Calculated properties

DFT (PBE) run on (11-20) Sb2 Si1 Zn1 surface (R3m, No. 160), film thickness 4.3 Å finished: surface energy = 0.33 J/m²
r2SCAN meta-GGA run on (100) Bi1 Cu1 O1 Te1 surface (P4/nmm, No. 129), film thickness 4.0 Å (remark: doubtful: it includes the strain energy of another functional's geometry) finished: surface energy = 0.35 J/m²
DFT (PBE) run on (0001) hexagonal lanthanum sesquioxide surface, film thickness 18.1 Å finished: calculated smallest direct gap = 4.053 eV; vs expt.: La2O3 (C-form, Ia-3): optical gap = 5.6 eV (film, onset of strong absorption, UV absorption edge)
DFT (PBEsol) run on (010) B1 Ga1 Mn2 surface (Pmn2_1, No. 31), film thickness 6.5 Å finished: density of states within about 0.2 eV of the Fermi level = 0.552 states/eV per atom, spin polarisation near the Fermi level = 8.96 %, largest spin moment on one atom = 2.696 μB
DFT-LDA run on Ge3 Hf1 O8 (C2/m, No. 12) finished: mean distance from Ge to its 6 nearest neighbours = 1.899 Å
DFT (PBE) run on (110) rock-salt scandium(III) nitride surface (Fm-3m, No. 225), film thickness 11.2 Å (remark: doubtful) finished: density of states within about 0.2 eV of the Fermi level = 0.057 states/eV per atom
r2SCAN meta-GGA run on PdZn3 (P-6m2), neutral Zn vacancy (next to 3 Pd and 9 Zn), 36-atom cell finished: density of states within about 0.4 eV of the Fermi level = 0.349 states/eV per atom
DFT (PBE) run on Ta1 Ti1 (Pm-3m, No. 221) finished: density of states within about 0.4 eV of the Fermi level = 1.831 states/eV per atom, energy of mixing from Ta and Ti in the Im-3m structure = 55.56 meV/atom
DFT (PBE) run on (010) B2 Co1 Fe1 surface (Amm2, No. 38), film thickness 8.6 Å finished: magnetic moment = 0.40 μB per atom
r2SCAN+rVV10 run on 2H-WSe2 (P63/mmc), neutral Cu interstitial, 24-atom cell, Se-rich (remark: doubtful: it includes the strain energy of another functional's geometry) finished: formation energy = 2.18 eV
MACE-MPA-0 (machine-learned potential) run on Ge7 Si5 (P1, No. 1), H_i^× center, in the silicon-rich limit, using a cell of 24 atoms finished: formation energy = 0.95 eV
DFT (PBEsol) run on Ni5 Te8 (P-3m1, No. 164) finished: density of states within about 0.4 eV of the Fermi level = 0.605 states/eV per atom
RPBE run on 1T-stannic selenide, freestanding sheet, 2 monolayers finished: ionization energy = 5.87 eV
DFT (PBE) run on (100) Co1 Ni1 Si4 surface (C2/m, No. 12), film thickness 6.2 Å finished: mean distance to the nearest neighbour = 2.295 Å, distance between the film's outermost nuclei = 4.485 Å, shortest distance between two atoms = 2.273 Å
r2SCAN meta-GGA run on Ge1 Hf2 O8 Sn1 (Immm, No. 71), O_i^× center, 36 atoms per supercell finished: largest shift of a host atom = 0.610 Å
r2SCAN meta-GGA run on dirubidium tungstate (Rb2WO4) (P-1, No. 2), V_O^× center (site 2 of 3), 28-site supercell, all Δμ = 0 relative to the elemental phases (remark: doubtful: it includes the strain energy of another functional's geometry) finished: formation energy = 5.20 eV
WC run on Pt1 Rh1 (R-3m, No. 166), V_Pt^× center, in the rhodium-rich limit, using a cell of 32 atoms (remark: doubtful: it includes the strain energy of another functional's geometry) finished: formation energy = 1.53 eV
DFT (PBEsol) run on zinc-blende magnesium selenide, V_Mg^× center, 32 atoms per supercell finished: mean outward shift of the defect site's first shell of neighbours = -0.071 Å, largest shift of a host atom = 0.071 Å
rSCAN run on N5 Sb3 (Cmcm, No. 63) finished: calculated smallest direct gap = 0.762 eV
revPBE run on stishovite (silicon(IV) oxide), (001) slab, film thickness 4.0 Å (remark: doubtful: it includes the strain energy of another functional's geometry) finished: surface energy = 2.56 J/m²; vs expt.: SiO2 (amorphous, fused silica): mean surface energy = 0.3 J/m² (approximate, solid-vapour)
DFT (PBE) run on (100) Ir1 O4 Pt1 surface (Cmmm, No. 65), film thickness 12.9 Å finished: density of states within about 0.2 eV of the Fermi level = 0.746 states/eV per atom
vdW-DF-cx run on Ga1 In1 Te2 (P-6m2, No. 187), Cl_Te center (next to 3 Ga), 1/16 substitution (remark: doubtful: it includes the strain energy of another functional's geometry) finished: substitution energy = -0.12 eV
r2SCAN meta-GGA run on Al2 As1 P1 (Pm, No. 6), Bi_As center (site 2 of 3), 1/12 substitution finished: lattice constant a = 6.860 Å, lattice constant b = 3.962 Å, lattice constant c = 9.709 Å, mean distance from the doped site to its 4 nearest neighbours = 2.631 Å, change in volume per atom = 1.424 %
DFT-LDA run on ZrAs2 (Pnma), (010) surface, 3.6 Å film finished: work function = 4.66 eV
r2SCAN meta-GGA run on (010) Al1 As1 In2 P2 surface (Cm, No. 8), film thickness 6.2 Å finished: electron affinity = 4.61 eV
DFT (PBE) run on MoSi2-type Hf2Cu (I4/mmm), (110) surface, 8.8 Å film finished: density of states within about 0.2 eV of the Fermi level = 1.135 states/eV per atom
RPBE run on (010) Mo1 W1 surface (Cmmm, No. 65), film thickness 8.9 Å finished: density of states within about 0.2 eV of the Fermi level = 0.812 states/eV per atom
PET-OMat-S (machine-learned potential) run on Ga1 In1 N8 Sc4 Y2 (Fmm2, No. 42) finished: volume = 12.5 Å³ per atom
HSE06@PBE run on Li4Zn4As3P (P-43m) finished: calculated band gap = 1.55 eV
MACE-MPA-0+D3(BJ) (machine-learned potential) run on CdI2-type magnesium diiodide (P-3m1, No. 164), freestanding sheet, 4 monolayers finished: cleavage energy = 0.22 J/m²
revPBE run on Al3In2GaTe3Se3, sheet (remark: doubtful: it includes the strain energy of another functional's geometry) finished: energy of mixing from In5GaTe3Se3 and Al5GaTe3Se3 as such sheets = -11.90 meV/atom
PBE+D3 run on cadmium germanium diarsenide (CdGeAs2), (110)-oriented film, slab thickness of about 8 Å, indexed in the ordered cell, As atoms nearest the surface replaced with N finished: ionization energy = 4.81 eV